Formula & System & Functional & Remark & A$_{iso}$(¹¹⁵In) [MHz] & Principal value of A(¹¹⁵In) with the smallest magnitude [MHz] & A$_{mid}$(¹¹⁵In) (hyperfine principal value of intermediate magnitude) [MHz] & A$_{max}$(¹¹⁵In) (hyperfine principal value of largest magnitude) [MHz] \\
\hline
In-Ga-Zn oxide (amorphous, 3:1:1 metal atomic ratio) & In atom (neighbours O at 2.04, 2.06, 2.11 and 2.18 Å; nearest metal Ga at 3.06 Å; 2.29 Å from the defect) at an O vacancy (charge +1; the missing O was bonded to 2 In, 1 Ga and 1 Zn; nearest metals Ga at 1.6 Å, In at 2.2 Å, In at 2.3 Å, Zn at 2.6 Å and Ga at 3.2 Å) & HSE06 on r2SCAN geometries & not checked against measurements; a learned potential made the glass; the structure isn't a minimum in HSE06; it may ionize in a larger cell; this method's Ga and In couplings were 30 to 70% too small in two measured radicals; the isotropic part lacks core polarization; this form is never the stable one in HSE06 & 263 & 255 & 257 & 277 \\
In-Ga-O in the amorphous phase (In:Ga at. ratio 1:2) & In atom (neighbours O at 2.08, 2.09, 2.21, 2.27, 2.27 and 2.41 Å; nearest metal Ga at 3.09 Å; 4.67 Å from the defect) at an O vacancy (charge +1; the missing O was bonded to 1 In and 2 Ga; nearest metals In at 2.1 Å, Ga at 2.3 Å, Ga at 2.4 Å, In at 3.1 Å and Ga at 3.5 Å) & LAK on r2SCAN geometries & not checked against measurements; a learned potential made the glass; the isotropic part lacks core polarization; this form is never the stable one in HSE06 & 68.7 & 67.4 & 68.1 & 70.8 \\
amorphous InGaZnO$_4$ (a-InGaZnO$_4$) & In atom (neighbours O at 2.12, 2.15, 2.16, 2.20 and 2.28 Å; nearest metal Ga at 3.19 Å; 2.05 Å from the defect) at an O vacancy (charge +1; the missing O was bonded to 3 In; nearest metals In at 1.9 Å, In at 2.0 Å, In at 2.2 Å, Zn at 3.1 Å and In at 3.2 Å) & HSE06 on r2SCAN geometries & not checked against measurements; a learned potential made the glass; it may ionize in a larger cell; this method's Ga and In couplings were 30 to 70% too small in two measured radicals; the isotropic part lacks core polarization; this form is never the stable one in HSE06 & 351 & 335 & 337 & 382 \\
In-Ga-Zn oxide (amorphous, 2:1:3 metal atomic ratio) & In atom (neighbours O at 2.04, 2.11, 2.12, 2.15 and 2.26 Å; nearest metal Ga at 2.93 Å; 4.78 Å from the defect) at an O vacancy (charge +1; the missing O was bonded to 2 In and 1 Zn; nearest metals In at 2.1 Å, In at 2.3 Å, Zn at 2.3 Å, In at 3.0 Å and In at 3.2 Å) & HSE06 on r2SCAN geometries & not checked against measurements; a learned potential made the glass; this method's Ga and In couplings were 30 to 70% too small in two measured radicals; the isotropic part lacks core polarization; this form is never the stable one in HSE06 & 124 & 121 & 121 & 131 \\
In-Ga-Zn oxide (amorphous, 1:1:2 metal atomic ratio) & In atom (neighbours O at 2.09, 2.11, 2.30 and 2.37 Å; nearest metal Zn at 3.02 Å; 1.94 Å from the defect) with the most spin in its sphere at an O vacancy holding one H (charge 0; as H on metal; the missing O was bonded to 2 In and 2 Zn; nearest metals In at 1.9 Å, Zn at 2.0 Å, Zn at 2.2 Å, In at 2.7 Å and Zn at 3.5 Å) & LAK on r2SCAN geometries & not checked against measurements; a learned potential made the glass; the isotropic part lacks core polarization; this form is never the stable one in HSE06 & 6096 & 5977 & 5980 & 6331 \\
amorphous In-Ga-Zn oxide (In:Ga:Zn = 2:1:2) & In atom (neighbours O at 2.08, 2.09, 2.12, 2.24 and 2.29 Å; nearest metal Zn at 3.15 Å; 4.44 Å from the defect) at an O vacancy (charge +1; the missing O was bonded to 3 In and 1 Ga; nearest metals Ga at 1.8 Å, In at 2.4 Å, In at 2.4 Å, In at 2.5 Å and Ga at 3.6 Å) & HSE06 on r2SCAN geometries & not checked against measurements; a learned potential made the glass; this method's Ga and In couplings were 30 to 70% too small in two measured radicals; the isotropic part lacks core polarization; this form is never the stable one in HSE06 & 85.5 & 84.3 & 84.9 & 87.2 \\
In-Ga-O in the amorphous phase (In:Ga at. ratio 1:5) & In atom (neighbours O at 2.06, 2.11, 2.14, 2.14, 2.41 and 2.52 Å; nearest metal Ga at 2.92 Å; 3.45 Å from the defect) at interstitial H (charge 0; as H on metal; nearest metals Ga at 2.2 Å, Ga at 2.9 Å, In at 3.1 Å, Ga at 3.3 Å and Ga at 3.3 Å) & LAK on r2SCAN geometries & a learned potential made the glass; the structure isn't a minimum in HSE06; the isotropic part lacks core polarization; this form is never the stable one in HSE06 & -15.3 & -14.5 & -15.4 & -16.0 \\
In-Ga-Zn oxide (amorphous, 1:2:1 metal atomic ratio) & In atom (neighbours O at 2.08, 2.14, 2.19, 2.21 and 2.35 Å; nearest metal Ga at 2.98 Å; 2.35 Å from the defect) at an O vacancy (charge +1; the missing O was bonded to 1 In, 2 Ga and 1 Zn; nearest metals Ga at 1.9 Å, Zn at 2.0 Å, In at 2.3 Å, Ga at 2.5 Å and Ga at 3.1 Å) & LAK on r2SCAN geometries & not checked against measurements; a learned potential made the glass; the isotropic part lacks core polarization; this form is never the stable one in HSE06 & 374 & 357 & 358 & 406 \\